First-principles data

Cu3POSe3 (Cm); DFT-r2SCAN; bulk modulus: 52 GPa
Y4PoTe5 (F222); r²SCAN+rVV10; bulk modulus: 35 GPa